La2AsTe in P4/mmm, on the lattice of La2AsSe / HSE06 hybrid DFT / average DOS within approximately ±0.2 eV of the Fermi level 0.274 states/eV per atom / Fermi-surface average of vF 9.343 10⁵ m/s
YRu2SiP in I4mm, lattice fixed to that of YFe2SiP / r2SCAN+rVV10 / average DOS within approximately ±0.2 eV of the Fermi level 0.367 states/eV per atom
Sr2AgGa in P4/mmm / MS2 (remark: doubtful) / average DOS within approximately ±0.2 eV of the Fermi level 0.690 states/eV per atom / Fermi-surface average of vF 4.293 10⁵ m/s
TaO in R-3m / DFT (PBEsol) / average DOS within approximately ±0.2 eV of the Fermi level 0.427 states/eV per atom / Fermi-surface average of vF 7.798 10⁵ m/s
TaV2C2 in R-3m, on the lattice of HfV2C2 / DFT (PBEsol) / average DOS within approximately ±0.2 eV of the Fermi level 0.577 states/eV per atom
CaTi2Cu3 in P4/mmm / DFT-LDA / average DOS within approximately ±0.2 eV of the Fermi level 1.239 states/eV per atom / electron spin polarization in an energy window around EF 6.17 % / largest local magnetic moment (spin contribution) 0.272 μ_B
ZrTiPd in P4/mmm / optB86b-vdW / average DOS within approximately ±0.2 eV of the Fermi level 0.758 states/eV per atom
SrAgSi3 in I4mm, (110) biaxial strain, ε = -1.2% / HSE06 hybrid DFT / average DOS within approximately ±0.2 eV of the Fermi level 0.196 states/eV per atom / strain energy 2.316 meV/atom / mean biaxial stress (tension positive) -1.576 GPa
Mg6Pd2Al in P-3m1 / r2SCAN meta-GGA / average DOS within approximately ±0.2 eV of the Fermi level 0.258 states/eV per atom
BaScAl in P4/nmm, lattice fixed to that of BaScSn / WC / average DOS within approximately ±0.2 eV of the Fermi level 0.806 states/eV per atom
VCu3 in Fm-3m / DFT-LDA / average DOS within approximately ±0.2 eV of the Fermi level 0.553 states/eV per atom / Fermi-surface average of vF 2.763 10⁵ m/s
Hf3NbPd2 in P4mm / WC (remark: doubtful: the result may owe much to the strain of another method's geometry) / average DOS within approximately ±0.2 eV of the Fermi level 0.646 states/eV per atom
CdCoNiPb in F-43m / HSE06 hybrid DFT / average DOS within approximately ±0.2 eV of the Fermi level 0.222 states/eV per atom / electron spin polarization in an energy window around EF -6.07 % / G_Hill 27.23 GPa / Hill Young's modulus EH 74.18 GPa / elastic stiffness c11 116.8 GPa / elastic stiffness c12 76.16 GPa
V6Ge2P in P-62m / r2SCAN meta-GGA / average DOS within approximately ±0.2 eV of the Fermi level 0.998 states/eV per atom
LaPdAg2 in R3m, lattice fixed to that of LaPdCu2 / DFT (PBEsol) / average DOS within approximately ±0.2 eV of the Fermi level 0.455 states/eV per atom / Fermi-surface average of vF 5.195 10⁵ m/s
W2SiGe in P2/m, on the lattice of Ti2SiGe / WC / average DOS within approximately ±0.2 eV of the Fermi level 0.807 states/eV per atom / Fermi-surface average of vF 4.521 10⁵ m/s
Nb4W in I4/m, (001) biaxial strain, ε = +0.75% / DFT (PBEsol) / average DOS within approximately ±0.2 eV of the Fermi level 1.132 states/eV per atom / strain energy 1.425 meV/atom / mean biaxial stress (tension positive) 1.724 GPa
VPd2Ag in P4/mmm / LDA+SOC / average DOS within approximately ±0.2 eV of the Fermi level 0.853 states/eV per atom / Fermi-surface average of vF 3.889 10⁵ m/s
Ti2N2Se in P-3m1, on the lattice of Zr2N2Se / mTASK / average DOS within approximately ±0.2 eV of the Fermi level 0.186 states/eV per atom
WV3C4 in P-6m2, lattice fixed to that of WMo3C4 / r2SCAN+D3(BJ)-ATM / average DOS within approximately ±0.2 eV of the Fermi level 0.856 states/eV per atom
Sr4IrAu in P4/mmm / DFT-LDA / average DOS within approximately ±0.2 eV of the Fermi level 0.186 states/eV per atom
LaPdSiN in P4/nmm / r2SCAN meta-GGA / average DOS within approximately ±0.2 eV of the Fermi level 0.390 states/eV per atom
Ba2ZnIn3 in Cm, lattice fixed to that of Ba2MgIn3 / HSE06 hybrid DFT / average DOS within approximately ±0.2 eV of the Fermi level 0.399 states/eV per atom
MgAu2ZnGa in P3m1 / HSE03 / average DOS within approximately ±0.2 eV of the Fermi level 0.207 states/eV per atom